Simulation summary

compound	space group	theory	volume [Å³ per atom]
Ni3Zn4	C2/m, No. 12	PBEsol	13.5